Simulation summary

Q: What does GGA-PBEsol give for NaLiCuPS$_4$ in I$\bar{4}$, No. 82 (biaxially strained by +1.6% in the (001) plane)?
A: The static relative permittivity is 9.7.

Q: What does GGA-PBEsol give for In2MnZnF6 in Fm-3m?
A: The theoretical E$_{gap}$ is 1.49 eV.

Q: What does r2SCAN+SOC give for CsSnH in Ama2, No. 40 (shear strain of +1.5% between the [010] and [100] directions)?
A: The E(ε) − E(0) is 0.037 meV atom⁻¹ and the shear stress σ$_s$ is 0.023 GPa.

Q: What does GGA-PBEsol give for SiC in P3m1?
A: The enthalpy of formation is -0.27 eV atom⁻¹.
In experiments on SiC (β, cubic, F-43m), the formation enthalpy is -65 kJ/mol (298 K).

Q: What does PET-MAD-S 1.6+D3(BJ) (machine-learned potential) give for ordered Cd$_{0.4}$Hg$_{0.6}$S in R3m, No. 160?
A: The enthalpy of formation is -0.50 eV atom⁻¹.

Task: estimate the GGA-PBEsol result for Na2HgSnCl6 in R3.
Answer: K$_0$ 28 GPa

Q: What does PBEsol+D3(BJ) give for TeSe$_2$ in C2/m, No. 12 (biaxially strained by -3% in the (100) plane)?
A: The V/N is 27.5 Å³/atom.

Task: estimate the r2SCAN meta-GGA result for Li$_5$HF$_4$ in R$\bar{3}$m, No. 166 (biaxially strained by +3% in the (0001) plane).
Answer: theoretical E$_{gap}$ 5.89 eV